Calculated properties

Calculations on Ge on Al's site in alpha-Al2O3 (R-3c) (charge -1, no free-carrier scattering, 1e20 defects/cm³, averaged over directions) with HSE06 (partly with r2SCAN force constants) + T-matrix and Boltzmann transport (remark: the same calculation in r2SCAN missed its lab check on dopants that give free carriers; the defect's scattering is probably a little low) yield a relative reduction in κ_ph (300 K) of 27 % and an increase in inverse thermal conductivity at 300 K of 10 m K/kW.
Calculations on gaseous IrO2Cl⁻ (doublet, anion of: chlorodioxoiridium) with ωB97X-D3(BJ) yield a harmonic vibrational frequency of mode 1 of 6 (ascending order) of 152 cm⁻¹, a harmonic vibrational frequency of mode 2 of 6 (ascending order) of 178 cm⁻¹, a harmonic vibrational frequency of mode 3 of 6 (ascending order) of 261 cm⁻¹, a harmonic vibrational frequency of mode 4 of 6 (ascending order) of 375 cm⁻¹, a harmonic vibrational frequency of mode 5 of 6 (ascending order) of 901 cm⁻¹ and a harmonic vibrational frequency of mode 6 of 6 (ascending order) of 987 cm⁻¹.
Calculations on a substitutional B impurity at the N site (B_N) in Al1 N1 with HSE06 yield a zero-phonon transition energy for hole capture by the q = -1 defect of 2.85 eV, a reorganization energy for hole capture by the q = -1 defect of 0.72 eV, an average phonon energy ⟨ħω⟩ for hole trapping at a defect of charge -1 of 74 meV, a lower bound on the Huang–Rhys factor S for hole capture in charge state -1 of 9.7, a classical hole capture barrier (q = -1) of 1.57 eV and a luminescence peak if a centre of charge -1 captures a hole radiatively of 2.13 eV.
With r2SCAN on HSE06 geometries, we obtain for a Ga monovacancy adjacent to a substitutional Ge impurity at the Ga site (V_Ga–Ge_Ga) in beta-Ga2O3 (charge -1, spin 1/2, on the Ga site with 4 O at a mean 1.84 Å and the Ga site with 4 O at a mean 1.84 Å, about Cs symmetry, nucleus: Ga with 6 O at 1.91 to 2.05 Å, 2.05 Å from the atom with the most spin, mean of 2 alike) (remark: this charge is never the stable one) a ⁶⁹Ga nuclear quadrupole coupling eQV_zz/h of 11.1 MHz and a Voronoi atomic spin population ρ of -0.006 electrons.
Calculations on the reaction Ru(EtCp)2 → Ru(EtCp)* + EtCp* (Ru(EtCp)2 = bis(ethylcyclopentadienyl)ruthenium) at a full inhibitor layer of aniline (bound by aniline → C6H6N* + ½ H2; 2.6 per nm²) on pristine Mo(110) (1.54 nm² surface unit cell, gas-phase pressure of 10 Pa) with transition-state theory on optB88-vdW//r2SCAN+rVV10 (remark: not checked against measurements; from a constrained structure, not a true saddle; its electronic state is in doubt; with estimated vibrations) yield a log10 of the first-order rate constant for reaction of the adsorbed species, in s⁻¹, at 250 °C of -48.3.
Calculations on the aqueous cleavage of the Si-H bond of Si(SiH3)(PH2)(OH)-H (a cluster model of silicon with phosphorus) by F⁻ (3 further explicit waters, etchant at 1 mol/L, associative path) with PBE0-D3(BJ)/SMD//B3LYP-D4 (remark: this method missed its lab check; the change with temperature is unreliable; rough, as its top isn't a saddle) yield a log10 of the reaction rate per bond in 1/s from the Eyring equation at 80 °C with 1 M etchant of -0.9.
Calculations on Ru(acac)3 adsorbed on W(110), with half a layer of O in threefold hollows (2×1) (adsorbed without dissociation, 0.59/nm²) with r2SCAN+rVV10 (remark: not checked against measurements; partly dissociated, with a bond stretched by over 18%) yield an E_ad (negative values indicate attraction to the surface) of -2.39 eV.
Calculations on the reaction [C6H17N2Si]* + Ta(NMe2)5 → NMe2* + [C6H17N2Si]Ta(NMe2)4* (Ta(NMe2)5 = pentakis(dimethylamido)tantalum) at a full inhibitor layer of bis(dimethylamino)dimethylsilane (bound by SiMe2(NMe2)2 → SiC6H17N2* + ½ H2; 1.9 per nm²) on pristine Ru(0001) (1.57 nm² surface unit cell, gas-phase pressure of 10 Pa) with transition-state theory on optB88-vdW//r2SCAN+rVV10 (remark: not checked against measurements; from a constrained structure, not a true saddle; with estimated vibrations) yield a log10 of the first-order rate constant for reaction of the adsorbed species, in s⁻¹, at 250 °C of -22.4.
Calculations on cyclo[C(CH3)(NCH3)N(CH3)SiH](ads) on Ir(111) with rev-vdW-DF2 (remark: this method missed its lab check; a bond is so stretched that an adsorbate may be little more than its pieces; some starts fell apart, so it may be short-lived) yield a formation energy referenced to gas-phase CH4, NH3, SiH4 and H2 of 1.79 eV.
Calculations on the (221)/[1-10] symmetric tilt GB of rutile TiO2 with r2SCAN (remark: may depend on the cell's size) yield a r_void,max (void center to nearest nucleus) of 2.26 Å.
With transition-state theory on optB88-vdW//r2SCAN+rVV10, we obtain for the reaction Ru(EtCp)2 → C14H17Ru* + H* (by C-H scission; Ru(EtCp)2 = bis(ethylcyclopentadienyl)ruthenium) on pristine Co(0001) (0.84 nm² surface unit cell, gas-phase pressure of 10 Pa) (remark: r2SCAN+rVV10 missed its lab check on sticking probabilities; a lower, reacted state exists; assumes that the H is carried off; crowded by its periodic images; the saddle may be that of another motion; with estimated vibrations) a log10 of the net rate per site in s⁻¹ at 150 °C, for this reaction in the absence of competing ones of 4.0, a log10 of the net rate per site in s⁻¹ at 250 °C, for this reaction in the absence of competing ones of 3.5, a log10 of the net rate per site in s⁻¹ at 350 °C, for this reaction in the absence of competing ones of 2.8 and a log10 of the net rate per site in s⁻¹ at 450 °C, for this reaction in the absence of competing ones of 2.3.
With PBEsol (partly with r2SCAN force constants) + T-matrix and Boltzmann transport, we obtain for a substitutional P impurity at the O site (P_O) in bixbyite In2O3 (1E20 defects/cm3 of charge +1, P relaxes away from the ideal site, phonon scattering by carriers not included) (remark: the same calculation in r2SCAN missed its lab check on dopants that give free carriers; the defect's scattering is probably a little low) a phonon thermal conductivity at 300 K with mean free paths limited to 20 nm by boundary scattering of 3.02 W/(m K), a phonon thermal conductivity at 300 K with mean free paths limited to 100 nm by boundary scattering of 4.59 W/(m K) and a phonon thermal conductivity at 300 K with mean free paths limited to 1000 nm by boundary scattering of 7.38 W/(m K).
Experimentally, AuSn (P63/mmc) has a = 4.32, c = 5.53 Å (NiAs type). Calculations on yuanjiangite (AuSn) with r2SCAN yield a unit-cell parameter a of 4.3543 Å and a cell length c of 5.6061 Å.
With PBEsol on rescaled r2SCAN geometries, we obtain for a freestanding (10-10) thin film (t = 1.68 nm) of Mo1 P1 (P-6m2) (12 atomic planes, top and bottom surfaces differ, upper one terminated by P) (remark: this method missed its lab check on elements' work functions) a work function Φ averaged over both faces of 4.86 eV.
Calculations on Fe_Se in free-standing monolayer 2H-MoSe2 with HSE06 (remark: such sites, shapes and spins missed their lab check) yield a M_tot (spin only, q = +1) of 3 μ_B, a nearest-neighbour Fe–Mo distance in charge state +1 of 2.62 Å, a net Bader charge of Fe in the +1 charge state of 0.44 e, a nearest-neighbour Fe–Mo distance in charge state 0 of 2.60 Å, a net Bader charge of Fe in the 0 charge state of 0.44 e and a M_tot (spin only, q = -1) of 5 μ_B.
Calculations on the reaction SiCl2(g) + H* → SiHCl2* (insertion in a surface bond) at a surface Si atom on H-covered (0001) surface of 4H-SiC (0.98 nm² surface cell) with r2SCAN+rVV10 yield a Si-Si bond length of the newly formed bond in the product of 2.46 Å and a formed Si-H bond length in the final state (FS) of 1.47 Å.